Simulation summary

compound; space group; functional; calculated E_onset − E_g [eV]; direct-transition absorption onset at α = 10 × 10⁴ cm⁻¹ [eV]; coefficient of direct absorption for 589 nm light [per μm]; theoretical maximum power conversion efficiency of a 0.5 μm thick solar cell from direct absorption [%]
K2Sc2US6; C2/m; r2SCAN+rVV10 shifted to the HSE06 gap; 0.03; 3.24; 0.00; 7.3